DFT results

We ran r²SCAN on Pd6Au5Bi intermetallic (Immm, No. 71) and found that its average interband contribution to Im(ε) in the 800–2500 nm range is 44.
When Cl7H15N6Ta2 (Cmcm, No. 63) is calculated with r²SCAN+rVV10, the density is 2.95 g/cm^3.
We ran r²SCAN on scandium molybdenum oxide (Sc6MoO12) (R-3, No. 148) and found that its B0 is 179 GPa.
We ran r²SCAN on Ta3V8Au intermetallic (P3m1, No. 156) and found that its computed Eg (with SOC) is 0.00 eV.